Formula & System & Method & Remark & Result \\
\hline
Cu at the coincidence boundary between Rh (111) and Ti (0001) & substituting on the most compressed Rh site, solute coverage 1 atom/1.00 nm², coincidence of 16:13 surface cells, twist angle 13.9°, in-plane strain in Ti of 1.6% and 1.6% & r2SCAN & not checked against measurements; an idealized interface, with no sites tried inside the Ti; a lower structure may exist & segregation energy from a substitutional site in bulk Rh (negative if bound) -0.23 eV \\
Zn solute atom in the Σ7 (321)/[$\bar{1}$11] symmetric tilt GB in face-centred cubic Rh & 1 solute atom per 0.81 nm² & RPBE & the same calculation in r2SCAN missed its lab check & segregation energy from a substitutional site in bulk Rh (negative if bound) (most stable site) -0.14 eV \\
Zn at the coincidence interface of Rh(111) with Ta-terminated WC-type TaN(0001) & substituting on the most compressed Rh site, one solute atom per 1.00 nm², matched at 16:13 surface cells, rotated by 13.9°, TaN strained by 1.5% and 1.5% & r2SCAN & not checked against measurements; an idealized interface, with no sites tried inside the TaN & segregation energy from a substitutional site in bulk Rh (negative if bound) -0.09 eV \\
Mn-doped Rh(111)/bcc Ta(110) coincidence interface & one solute per 0.75 nm² of interface, lattice-matched at 6:5 surface cells with a 19.5° twist, mismatch strain of -0.4% and -2.4% taken up by Ta & PBEsol & not checked against measurements; an idealized interface, with no sites tried inside the Ta & segregation energy from a substitutional site in bulk Rh (negative if bound) (most stable site) -0.02 eV \\
Cr segregant at the Al-terminated Rh(111)/α-Al$_2$O$_3$(0001) coincidence interface & solute on the most open Rh site, one per 0.75 nm², 3:1 cell match, 30° rotation, Al$_2$O$_3$ strain -2.2% and -2.2% & r2SCAN & not checked against measurements; an idealized interface, with no sites tried inside the Al2O3; the cell's two interfaces act on each other across the thin layer; the host has moments that may be an artifact & segregation energy from a substitutional site in bulk Rh (negative if bound) -0.20 eV \\